amorphous SiO2 with 4.1 OH/nm², band of the antisymmetric C-H stretch of CH3 bonded to N (the higher in wavenumber of 2 such; one mode per cell) at the reacting site after the step O-H* + (O)2Hf(NEtMe)2* → (O)3Hf(NEtMe)* + HNEtMe (earlier: Hf(NEtMe)4 binds at O-H and loses NEtMe as HNEtMe, then the grafted group loses NEtMe as HNEtMe to another O-H), 1.5 nm² supercell | r²SCAN+rVV10 (remark: not checked against measurements; one small patch, and a learned potential made the glass; the product may have lower forms) | surface-normal component of the infrared intensity per cell 5.4 km/mol
(0001) face of 4H-SiC with each surface silicon capped by a single OH group, band of the Si-O stretch of OH bonded to Si (the higher in wavenumber of 2 such; one mode per cell) at the reacting site before the step O-H* + MoO2Cl2 → O-MoO2Cl* + HCl, 1.0 nm² supercell | GGA-PBEsol (remark: not checked against measurements; an idealized termination) | surface-normal component of the infrared intensity per cell 240 km/mol
otherwise hydrogen-saturated 2×1 silicon (001) surface, band of the antisymmetric Ge-H stretch of GeH3 bonded to Si (2 modes per cell) at the reacting site after the step Ge2H6(g) → GeH3* + GeH3* (at the two atoms of one dimer (bare Si and bare Sn)), 2.4 nm² supercell | rev-vdW-DF2 (remark: not checked against measurements; the product may have lower forms) | surface-normal component of the infrared intensity per cell 15 km/mol
amorphous InGaZnO4 with 6.9 OH/nm², band of the Ga-O stretch of OH bonded to Ga (one mode per cell) at the reacting site before the step O-H* + Si2Cl6 → O-Si(SiCl3)Cl2* + HCl (SiCl3 = trichlorosilyl), 1.2 nm² supercell | r²SCAN+rVV10 (remark: not checked against measurements; one small patch, and a learned potential made the glass) | surface-normal component of the infrared intensity per cell 19 km/mol